Computed values

Crystal	Space group	System	Theory	Remark	Energy of the highest saddle above the substitutional guest [eV]
Ta	P42/mnm	Co migration by the interstitial mechanism	RPBE on r2SCAN geometries	the same calculation in r2SCAN missed its lab check	2.62
zirconium	P63/mmc	interstitial Si (Si(i)) diffusion	r²SCAN	this method missed its lab check	1.79